Simulation summary

Crystal	System	Functional	Remark	Result
5-layer stack of WS2 in AbA CaC AbA BcB CaC stacking	stacking written from the bottom layer up, anion sites capitalized	optB86b-vdW	not checked against measurements	valence band maximum relative to the vacuum above -5.418 eV; conduction band minimum relative to the vacuum above -4.330 eV
5-layer stack of MoS2 in AbA BaB AcA CaC AcA stacking	stacking written from the bottom layer up, anion sites capitalized	LDA	not checked against measurements	valence band maximum relative to the vacuum above -5.459 eV; conduction band minimum relative to the vacuum above -4.663 eV
5-layer stack of WSe2 in AbA BcB CbC BaB AcA stacking	stacking written from the bottom layer up, anion sites capitalized	HSE06 on r²SCAN+rVV10 geometries	not checked against measurements	valence band maximum relative to the vacuum above (at Γ) -5.311 eV; share of the valence band maximum on layer 1 from the bottom 2 %; share of the valence band maximum on layer 2 from the bottom 14 %; share of the valence band maximum on layer 3 from the bottom 32 %; share of the valence band maximum on layer 4 from the bottom 39 %; share of the valence band maximum on layer 5 from the bottom 13 %
a 5-layer stack of BN in Ab Ca Ac Cb Bc stacking	sites lettered from the bottom, anions in capitals	r²SCAN+rVV10	not checked against measurements	valence band maximum relative to the vacuum above (at 0.93 of the way from Γ to K) -5.988 eV; share of the valence band maximum on layer 1 from the bottom 6 %; share of the valence band maximum on layer 2 from the bottom 45 %; share of the valence band maximum on layer 3 from the bottom 43 %; share of the valence band maximum on layer 4 from the bottom 5 %; share of the valence band maximum on layer 5 from the bottom 1 %
a 7-layer stack of H-MoTe2 in AbA BcB CaC AbA BcB CaC AbA stacking	sites lettered from the bottom, anions in capitals	rev-vdW-DF2	not checked against measurements	valence band maximum relative to the vacuum above -5.062 eV; conduction band minimum relative to the vacuum above -4.430 eV
a 5-layer stack of MoSe2 in AbA BcB CaC AbA BcB stacking	sites lettered from the bottom, anions in capitals	r²SCAN+rVV10	not checked against measurements	valence band maximum relative to the vacuum above (at Γ) -5.304 eV; share of the valence band maximum on layer 1 from the bottom 1 %; share of the valence band maximum on layer 2 from the bottom 7 %; share of the valence band maximum on layer 3 from the bottom 28 %; share of the valence band maximum on layer 4 from the bottom 47 %; share of the valence band maximum on layer 5 from the bottom 17 %